Computed values

1. monoclinic ZrO2 (space group P21/c), Se on O's site, charge -1, spin 1/2, on the O site with 3 Zr at a mean 2.09 Å, about C1 symmetry, nucleus: Zr with 7 O at 2.06 to 2.29 Å, 3.13 Å from the atom with the most spin: HSE06 (remark: hardly checked against measurements for such a metal; the orbital term is left out, and may be large; the isotropic part lacks core polarization) axial hyperfine parameter b of ⁹¹Zr (defined by A∥ = a + 2b) -6.47 MHz